Computed values

We ran r²SCAN+rVV10 on W2CoRh in P1 (P1 ordering, 50% unlike pairs) and found that its density of states within about 0.4 eV of the Fermi level is 0.789 states/eV per atom.